Calculated properties

Formula	Symmetry	System	Theory	Remark	Result
ligand exchange [Ni(H2O)6]²⁺ + C2O4²⁻ ⇄ [Ni(C2O4)(H2O)4]⁰ + 2 H2O in aqueous medium	-	ligand, in any protonation state: oxalate	r²SCAN-D4/SMD//B3LYP-D4 with 12 explicit outer waters	the same calculation in ωB97M-V/SMD missed its lab check; the method's mean absolute error on like measurements is 1.9 log units	log10 of the stability constant at 25 °C 9.8
Nb	Im-3m	jump of one solute Ta atom into a neighboring Nb vacancy, 2.86 Å jump with fractional vector 0.5, 0.5, 0.5	PBEsol + a wind-force scattering model	the same calculation in r2SCAN missed its lab check; its sign is often wrong in transition metals	K (= Z*_w·ρ, j ∥ jump direction, negative along the electron flow) 94 μΩ-cm
one W adatom on strained Cu(100) (ε_xx = ε_yy = +1.5%)	-	-	PBEsol	not checked against measurements; functionals disagree on its spin	adatom migration barrier for hopping in the most favorable direction 0.879 eV; E_a (exchange mechanism, adatom with surface atom) 0.334 eV
o-ZrO2(111) surface (polar Pca21 phase)	-	polar axis c, with water at a chemical potential of -1.5 eV from a free molecule's energy at 0 K, lowest termination found, mean of both sides, with OH⁻ added on the polarization's positive face and H⁺ added on its negative one	r²SCAN+rVV10	not checked against measurements	water coverage 1.1 H2O per nm²
NCO⁺ + Zn dissociation channel of gaseous Zn(NCO)⁺	-	-	ωB97M-V//ωB97X-D3(BJ)	not checked against measurements	dissociation energy at 0 K 4.68 eV
amorphous In-Ga-Zn oxide (In:Ga:Zn = 1:1:4)	-	O atom (bonded to 1 In, 1 Ga and 2 Zn; 3.20 Å from the defect) at interstitial H (charge -1; as H on metal; nearest metals Zn at 1.6 Å, Zn at 1.7 Å, Zn at 2.9 Å, Ga at 3.2 Å and In at 3.5 Å)	r2SCAN	such values missed their lab check; a learned potential made the glass; usually not the lowest form at this charge; includes a lasting rearrangement of the glass	oxygen-17 quadrupolar coupling C_Q -2.16 MHz; quadrupole asymmetry parameter η 0.48
Si28B6P4O75 model of BPSG with three B and two P for every 14 Si	-	reaction B-O + NH3 → B-NH2 + H-O of one molecule with one B-O bond, one 1.36 Å bond screened for low product energy, nearest neighbours 3 O for the attacked B and 1 B plus 1 Si for the leaving O, whose bond angle is 149°	transition-state theory on r²SCAN+rVV10	not checked against measurements; the glass is a bond-switching model; may be several orders of magnitude too high; no tunnelling or back reaction	log₁₀ of the elementary-step rate constant in s⁻¹ once the molecule has reached the bond, at 25 °C -11.2; log₁₀ of the pseudo-first-order rate constant per bond in s⁻¹, in equilibrium with gas at 1 bar and 25 °C -11.2
5-atom aluminum nucleus on the clean distorted cubic TaN(100) surface	-	lowest-energy structure found, unreacted with the surface	RPBE	the same calculation in r2SCAN+rVV10 missed its lab check; a larger cell may hold a lower, longer shape; a soft, vacancy-free slab, unlike the real crystal	cluster binding energy per atom vs. separated adatoms on the surface (positive = bound) 0.19 eV; single-atom removal energy, referenced to an isolated adatom on the surface 0.24 eV; energy per atom above the bulk-metal reference 0.34 eV; mean adsorption energy per atom relative to free atoms (positive = exothermic) 2.82 eV; fragmentation energy into adsorbed clusters of 3 and 2 atoms 0.20 eV
amorphous SiBCN with 8 at.% H (Si28B24N54C8H10 model)	-	reaction Si-N + NH3 → Si-NH2 + H-N of one molecule with one Si-N bond, one typical site, r(Si–N) = 1.67 Å, CN of attacked Si = 3 N + 1 C, CN of leaving N = 3 Si, θ(Si–N–Si) = 124°, 140° from the reacting bond	PBE0-D3(BJ) on r²SCAN+rVV10 geometries	the glass is a bond-switching model; this glass's gap and easiest reactions may be those of defects; the attacked bond doesn't fully break	calculated electronic gap of the cell at k = 0 in the transition state (TS) 3.89 eV; calculated cell bandgap at the Γ point after the reaction 3.88 eV
zinc- and tantalum-codoped wurtzite AlN, with 25% and 12.5% of cation sites occupied, respectively	-	0 GPa, Al30Zn12Ta6N48 quasirandom supercell, single configuration	LDA	the same calculation in r2SCAN+rVV10 missed its lab check	optical dielectric constant normal to the c-axis 5.63; ε_∞ parallel to c 6.15
CaF2(111) facet	-	reaction Ca* + 2 F* + NH3(g) → Ca vacancy + CaF2(NH3)(g) at a top Ca atom (originally bonded to 7 F), lateral cell area of 1.52 nm²	ωB97M-V//r²SCAN+rVV10	not checked against measurements	overall reaction energy per atom removed 5.69 eV
the reaction SiHN(CH3)2* → N(CH3)2* + SiH* on Si-terminated Mo5Si3(110)	-	-	harmonic transition-state theory on rev-vdW-DF2	this method missed its lab check on barriers	decadic logarithm of the forward rate coefficient in s⁻¹ at 200 °C 2.0; decadic logarithm of the forward rate coefficient in s⁻¹ at 300 °C 3.8; decadic logarithm of the forward rate coefficient in s⁻¹ at 400 °C 5.0; log10 of the reverse rate constant in s⁻¹ at 300 °C, per site at unit coverages 1.9
In-Ga-Zn oxide (amorphous, 2:3:1 metal atomic ratio)	-	O atom (bonded to 1 In and 2 Ga at 1.88 to 2.05 Å), no defects, quench #2	r²SCAN with semicore states	such values missed their lab check; a learned potential made the glass	oxygen-17 quadrupolar coupling C_Q 6.58 MHz
gaseous C2F2	-	name: difluoroacetylene	binary-encounter-Bethe (BEB) theory on Hartree-Fock orbitals with an ωB97M-V threshold	not checked against measurements	Maxwellian-averaged ionization rate coefficient at an electron temperature of 2 eV 8.6e-17 m³/s; Maxwellian-averaged ionization rate coefficient at an electron temperature of 3 eV 7.5e-16 m³/s; Maxwellian-averaged ionization rate coefficient at an electron temperature of 5 eV 5.1e-15 m³/s; Maxwellian-averaged ionization rate coefficient at an electron temperature of 10 eV 2.8e-14 m³/s
H:Si(100)-2×1 with both atoms of every dimer singly terminated	-	reaction Si-H* + Si2H6 → Si-SiH3* + SiH4 (ligand exchange on a hydrogen-ended surface), periodic cell with a 1.18 nm² cross section	transition-state theory on rev-vdW-DF2//r²SCAN+rVV10	not checked against measurements	log10(k/s⁻¹) from the adsorbed state at 300 °C -5.6; log10(k/s⁻¹) from the adsorbed state at 400 °C -2.9
zinc-blende Ge0.5Si0.5	F-43m	substitutional platinum impurity at the silicon site, ordered host, defect in charge state 0	PBEsol (partly with r²SCAN force constants) + T-matrix and Boltzmann transport	the same calculation in r2SCAN missed its lab check; may not be converged in the phonon mesh; rough, as its electronic state depends on the k-points; the real, disordered material conducts heat much less well; rough, as an atom is too loosely held to be harmonic; the force constants are rough	phononic thermal conductivity at 300 K with 1 × 10¹⁷ defects per cubic centimeter 106 W/m·K; κ_L at 300 K with 1 × 10¹⁸ defects/cm³ 91.5 W/m·K; lattice thermal conductivity κ_l (300 K, 1e19 defects/cm³) 54.1 W/m·K; lattice thermal conductivity κ_L (300 K, 1e20 defects/cm³) 17.2 W/m·K; 300 K lattice thermal conductivity at a defect density of 1E21 cm-3 3.27 W/m·K
RuCpEt(CO)2 adsorbed on amorphous Si3N4 with 4.3 NH2 and 4.3 NH per nm²	-	coverage 0.86 per nm², intact	ωB97M-V//r²SCAN+rVV10	not checked against measurements; one small patch, and a learned potential made the glass; the surface is metastable, as it has a lower form; at best metastable, as a reacted form is lower in r2SCAN+rVV10	electronic adsorption energy ΔE_ads, exothermic negative -0.87 eV
N2 as a molecular interstitial in an amorphous oxide with cation composition In:Zn = 1:5	-	at the edge of a void, where it stays intact as N2 at net charge 0, one N attached to Zn at 2.48 Å and the other with no metal neighbor, electron chemical potential at the CBM, N2 gas reservoir	HSE06	a learned potential made the glass; not checked against measurements; without dispersion; one site in one model	energy required to form the defect in charge state 0 2.29 eV
gas-phase ion-pair dissociation e⁻ + OsOF → OsF⁺ + O⁻ + e⁻	-	-	ωB97M-V//ωB97X-D3(BJ)	not checked against measurements	thermodynamic threshold (T = 0 K) 13.34 eV
In-Ga-Zn oxide (amorphous, 10:1:1 metal atomic ratio)	-	O atom (bonded to 4 In; 2.64 Å from the defect) at interstitial H (charge -1; as H on metal; nearest metals In at 1.8 Å, In at 1.8 Å, In at 3.2 Å, In at 3.3 Å and In at 3.5 Å)	r2SCAN	such values missed their lab check; a learned potential made the glass; usually not the lowest form at this charge; includes a lasting rearrangement of the glass	oxygen-17 quadrupolar coupling C_Q 2.11 MHz; quadrupole asymmetry parameter η 0.74
single Cu atom on unsupported 1H-phase WSe2 monolayer with one W atom removed	-	-	HSE06+rVV10 on r²SCAN+rVV10 geometries	the same calculation in r2SCAN+rVV10 missed its lab check	maximum binding energy over all sites, relative to the free atom (positive = bound) 4.76 eV; transition-state energy for penetration relative to the free atom -4.66 eV; most favourable site energy, adatom on the perfect sheet taken as zero -3.84 eV; relative energy of the pass-through transition state (zero: adatom on pristine sheet) -3.74 eV
amorphous In-Ga-Zn oxide (In:Ga:Zn = 2:1:1)	-	O atom (bonded to 2 In and 2 Zn; 2.68 Å from the defect) at an O vacancy holding one H (charge +1; as H on metal; the missing O was bonded to 1 In, 1 Ga and 2 Zn; nearest metals In at 1.9 Å, Zn at 2.0 Å, Zn at 2.1 Å, Ga at 2.2 Å and Ga at 3.6 Å)	r2SCAN	such values missed their lab check; a learned potential made the glass	oxygen-17 quadrupolar coupling C_Q -2.27 MHz; quadrupole asymmetry parameter η 0.85
amorphous InGaZnO4 surface bearing 6.9 OH groups per nm²	-	reaction SiMe3(NMe2) → SiMe3* + NMe2* (SiMe3(NMe2) = (dimethylamino)trimethylsilane), lateral cell area 1.16 nm², under 10 Pa of gas	transition-state theory on HSE06-D3(BJ)//r²SCAN+rVV10	r2SCAN+rVV10 missed its lab check on sticking probabilities; a lower path may exist; one patch of a glass that a learned potential made; the product can fall back, so it assumes a further step that takes 1 s; the slab has a lower form; with estimated vibrations	log10 of net reaction events per site per second at 150 °C, disregarding competing reactions -3.6; log10 of net reaction events per site per second at 250 °C, disregarding competing reactions -3.7; log10 of net reaction events per site per second at 350 °C, disregarding competing reactions -5.2; log10 of net reaction events per site per second at 450 °C, disregarding competing reactions -6.8
In-Ga-Zn oxide (amorphous, 1:3:6 metal atomic ratio)	-	Ga atom (neighbours O at 1.84, 1.90 and 1.91 Å; H at 1.56 Å; nearest metal Zn at 2.91 Å; 1.56 Å from the defect) at an O vacancy holding one H (charge +1; as H on metal; the missing O was bonded to 1 In, 1 Ga and 1 Zn; nearest metals Ga at 2.0 Å, Zn at 2.3 Å, In at 2.7 Å, Zn at 3.3 Å and Zn at 3.5 Å)	LAK ΔSCF on r²SCAN geometries	not checked against measurements; a learned potential made the glass; includes a lasting rearrangement of the glass; without the cell's charged background, about 0.2 eV higher per unit of positive charge	Ga 2p core-level shift (CLS) from the mean Ga binding energy in the pristine film 0.22 eV
polar orthorhombic (Pca21) HfO2 with Gd on 6.25% of the cation sites, Ti on 3.12% of the cation sites and compensating vacancies on 1.56% of the O sites	-	stress-free, one quasi-random Hf29Gd2TiO63 cell, lowest unconstrained path found for polarization reversal in 32 formula units	r²SCAN+rVV10	not checked against measurements	ferroelectric switching energy barrier 34.0 meV per formula unit
gaseous Zr(iPr)(OMe)3⁺	-	doublet, cation of: isopropyltrimethoxozirconium	ωB97X-D3(BJ)	-	central atom–ligand distance d(Zr–C) 2.473 Å; central atom–ligand distance d(Zr–O) 1.885 Å; minimum bond angle θ(C–Zr–O) 105 degrees; widest C–Zr–O angle 109 degrees; smallest angle subtended at zirconium by two bonded oxygen atoms 112 degrees; maximum bond angle θ(O-Zr-O) 113 degrees
the reaction Co(CO)3* → Co(CO)2* + CO* on Co(0001)	-	-	harmonic transition-state theory on rev-vdW-DF2	this method missed its lab check on barriers; the program warned about an electronic state	log10 of the reverse rate constant in s⁻¹ at 300 °C, per site at unit coverages 10.2
densified glassy SiO2	-	reaction Si-O + H2O → Si-OH + H-O of one molecule with one Si-O bond, scission of one 1.64 Å bond chosen for its low-energy product, with 4 O around the attacked silicon and 2 Si subtending 123° at the leaving oxygen	transition-state theory on r²SCAN+rVV10	not checked against measurements; the glass is a bond-switching model; no tunnelling or back reaction	log₁₀(k_0/s⁻¹) at 900 °C, with the zero-point term absorbed into the prefactor k_0 13.7
aqueous [ReO2(O2)(OH)(H2O)] complex	-	roughly octahedral, singlet, ligand bound by 2 O; ligand, in any protonation state: peroxide	B3LYP-D4/C-PCM with 12 explicit outer waters	a species may have a lower form; a species often fell apart among outer waters	average Re–O bond distance to the ligand 1.950 Å; Re–oxo bond length (avg.) 1.715 Å; average rhenium–hydroxide bond distance 1.835 Å; average Re–O_w bond distance 2.329 Å; number of H-bonds donated to outer-shell waters 3; number of hydrogen bonds accepted from outer-sphere water molecules 3
1L PtS2 on 1L GaS with parallel alignment and AbbA-CaB stacking order	-	registry given bottom first, anions in caps, strained to a shared lattice constant a	rev-vdW-DF2	not checked against measurements	calculated VBM–CBM gap 1.40 eV
solution-phase reaction HF + Si(OH)(NHSiH3)3 → SiH3(NH2) + SiF(OH)(NHSiH3)2 (solvent: water)	-	1 mol dm⁻³ in pure water, undissociated forms, no explicit solvent	ωB97M-V/SMD//B3LYP-D4	checked against only a few measurements; the continuum hydrates HF too weakly	Gibbs free energy change for the reaction at 25 °C -74.9 kJ/mol; Δ_rE (electronic) -65.8 kJ/mol
gaseous (tert-butylimido)tris(diethylamido)niobium (Nb(NtBu)(NEt2)3)	-	Nb atom (bonded to 4 N), isolated molecule	r²SCAN on r²SCAN+rVV10 geometries	-	atoms-in-molecules (AIM) charge on Nb in the ground state 2.32 e; Nb Bader charge (core-hole state, incl. hole charge) 2.09 e